Cr3Si-type Mo3Pt, neutral missing Pt atom, Pt-rich limit, 32-atom supercell; SCAN (remark: doubtful: it includes the strain energy of another functional's geometry); formation energy 3.81 eV
ZrZn2Ga (P4/mmm, no. 123), neutral missing Ga atom, 32-atom supercell, elemental reference states; PBEsol (remark: doubtful); formation energy 2.73 eV
Sr2PdO3 (Immm), neutral Pd vacancy, under +3.6% of biaxial strain in the (001) plane, 30-atom cell, from the pure elements; PBE; formation energy 1.66 eV
PdNi (C2/m, no. 12), neutral missing Pd atom (next to 10 Ni and 2 Pd), Ni-rich limit, 24-atom supercell; r2SCAN (remark: doubtful: it includes the strain energy of another functional's geometry); formation energy 1.49 eV
stishovite (SiO2) (P42/mnm, no. 136), neutral missing O atom, Si-rich limit, 24-atom supercell; PET-OMat-S (machine-learned potential); formation energy 2.47 eV
Pb3CdTe4 (R-3m, no. 166), neutral interstitial Te, 32-atom supercell, elemental reference states; PET-OMat-S (machine-learned potential); formation energy 1.67 eV
Cd2SnO4 (Fd-3m), neutral Sn vacancy, 28-atom cell, from the pure elements; MACE-MPA-0+D3(BJ) (machine-learned potential); formation energy 9.68 eV
Ni2B (I4/mcm, no. 140), neutral N interstitial, Ni-rich limit, 24-atom supercell; r2SCAN (remark: doubtful: it includes the strain energy of another functional's geometry); formation energy 1.64 eV
CuAu-I ordered InGaAs2 (P-4m2), neutral In vacancy, 32-atom cell, from the pure elements; MACE-MPA-0+D3(BJ) (machine-learned potential); formation energy 1.82 eV
PtZn2 (Fm-3m), neutral H interstitial, 24-atom cell, from the pure elements; PBE; formation energy 0.54 eV
ordered Sn0.375Si0.125Ge0.5 (P-43m, no. 215), neutral Si-on-Sn antisite, 32-atom supercell, elemental reference states; PBE; formation energy 0.15 eV
ordered PtS0.8Se1.2 (P1, no. 1), neutral missing Pt atom (site 2 of 5), 30-atom supercell, elemental reference states; PBE+D3(BJ); formation energy 3.05 eV
Mo4S3Se3Te2 (Pm), neutral Te-on-Se antisite (site 3 of 3), 24-atom cell, from the pure elements; PBE+D3(BJ); formation energy 0.64 eV
TaMoTe4 (P-6m2, no. 187), neutral missing Te atom (next to 3 Ta), 24-atom supercell, elemental reference states; rev-vdW-DF2; formation energy 2.38 eV
NbW2SnS8 (P-6m2, no. 187), neutral Sn-on-S antisite (site 1 of 4), 36-atom supercell, elemental reference states; PET-OMat-S (machine-learned potential) (remark: doubtful: it includes the strain energy of another functional's geometry); formation energy 2.44 eV
CdMgS2 (P3m1), neutral S vacancy (next to 3 Cd and 1 Mg), 36-atom cell, from the pure elements; PBE; formation energy 2.57 eV